DFT results

the (110) Ta4MoCr surface (space group P4/mmm) (6.7 Å thick) was studied in DFT (PBEsol), where its work function Φ equals 4.72 eV.
Within DFT (PBEsol), a (001)-oriented slab of CaZnSn (thickness: approx. 8 Å, indexing: ordered cell, substitution: Cd for outermost Ca) is found to have a work function Φ of 3.99 eV.
Within HISS, the (100) In3Sn surface (space group I4/mmm) (9.4 Å thick) is found to have a work function Φ of 4.10 eV.
Within r2SCAN meta-GGA, the (110) surface of Sc2SbTe (space group P4/mmm) (8.7 Å film) is found to have a work function Φ of 3.47 eV.
the (10-10) MoNi5 surface (space group P-62m) (3.8 Å thick) was studied in HSE06 hybrid DFT, where its work function Φ equals 4.84 eV.
Within BEEF-vdW, the (010) surface of Pd6Cu5Ge (space group Cmmm) (12.6 Å film) is found to have a work function Φ of 4.96 eV.
Within r2SCAN meta-GGA, the (001) TiWSi surface (space group Pnma) (8.0 Å thick) is found to have a work function Φ of 4.54 eV.
Within DFT (PBEsol), the (11-20) MgLaPd4In2 surface (space group R-3m) (9.1 Å thick) is found to have a work function Φ of 4.07 eV.
Within DFT (PBEsol), the (010) RbKPt2O4 surface (space group Amm2) (7.1 Å thick) is found to have a work function Φ of 3.72 eV.
Within r2SCAN meta-GGA, the (010) AgCu5 surface (space group Cmmm) (10.9 Å thick) is found to have a work function Φ of 4.57 eV.
Within DFT-LDA, the (001) surface of CaInF6 (space group Fm-3m) (8.6 Å film) (remark: doubtful) is found to have a work function Φ of 9.80 eV.
the (11-20) Co3Zn surface (space group P-6m2) (6.3 Å thick) was studied in r2SCAN+rVV10, where its work function Φ equals 4.39 eV.
the (010) Ag2In5Sn surface (space group Cm) (6.4 Å thick) was studied in optPBE-vdW, where its work function Φ equals 4.22 eV.
A (10-10)-oriented slab of MgIn2As2 (thickness: approx. 10 Å, indexing: ordered cell, substitution: Ga for outermost In) was studied in DFT (PBEsol), where its work function Φ equals 5.07 eV.
the (0001) Y4RuIr2 surface (space group R-3m) (15.5 Å thick) was studied in BLYP, where its work function Φ equals 1.83 eV.
Within HSE06 hybrid DFT, the (100) Nb6WPd surface (space group I4/mmm) (11.4 Å thick) is found to have a work function Φ of 4.34 eV.
Within r2SCAN meta-GGA, the (311) surface of AuIn2 (space group Fm-3m) (9.9 Å film) is found to have a work function Φ of 4.35 eV.
The (11-20) surface of CoPt3Cu3 (space group R3m) (4.0 Å film) was studied in DFT-LDA, where its work function Φ equals 5.15 eV.
Within DFT (PBEsol), the (100) surface of CrSi (space group P4/nmm) (10.5 Å film) is found to have a work function Φ of 4.60 eV. Experimentally, CrSi (P213) has a work function of 3.47 eV (298 K).
the (110) CaYPt2 surface (space group P4/mmm) (7.3 Å thick) was studied in HISS+SOC, where its work function Φ equals 3.42 eV.
the (110) Ta2WCu surface (space group P4/mmm) (4.6 Å thick) was studied in DFT (PBEsol), where its work function Φ equals 4.67 eV.
The (10-10) surface of Nb2IrCo3 (space group P63/mmc) (8.2 Å film) was studied in DFT-LDA, where its work function Φ equals 4.18 eV.
Within SCAN+rVV10, the (11-20) BaPt surface (space group P63/mmc) (7.5 Å thick) is found to have a work function Φ of 2.63 eV.
the (100) NaPdTl2F6 surface (space group I4/mmm) (5.9 Å thick) was studied in r2SCAN meta-GGA, where its work function Φ equals 5.39 eV.